DFT results

Compound  Case  Method  Result
ZnO  V_O-V_Zn, charge 0, atom: Zn with 3 O at 1.89 to 1.90 Å, 2.4 Å from the defect  r²SCAN  ground-state Bader charge of Zn 1.21 e; Bader charge difference Δq of Zn (defective minus pristine crystal) -0.06 e
initially bare α-Al2O3(0001) slab carrying 5.1 adsorbed HCl per nm²  1.37 nm^2 surface supercell  r2SCAN+rVV10  back-bond scission count per cell 0.0